Simulation summary

compound, system, functional, remark, BE(O 1s) relative to E_vac of the surface prior to adsorption (single-line experimental calibration) [eV], O 1s core-level shift with respect to the substrate line [eV]
"dehydrated amorphous SiO2 with strained, exposed Si sites and 1.4 free OH/nm²", "surface O atom (bonded to 2 Si, and to Hf of the adsorbate; 2.4 Å below the adsorbate-free surface's top heavy atom) beside reacted Hf(OMe)4 (split into C3H9HfO3 (on O and Si) and CH3O (on Si)), θ = 0.69 nm⁻²", HSE06 ΔSCF on r²SCAN+rVV10 geometries, "its lab check passed, but had no case like this; one small patch, and a learned potential made the glass; the surface is metastable, as it has a lower form; other products may be lower", 538.46, 0.30
amorphous HfO2 surface with OH at an areal density of 6.7 nm⁻², "surface O atom (bonded to H and Hf, and to C of the adsorbate; donating an H bond to O; 0.4 Å below the adsorbate-free surface's top heavy atom) beside intact adsorbed butanal, θ = 0.84 nm⁻²", PBEsol ΔSCF on r²SCAN+rVV10 geometries, "its lab check passed, but had no case like this; one small patch, and a learned potential made the glass; a bond of the surface opens", 537.49, 2.98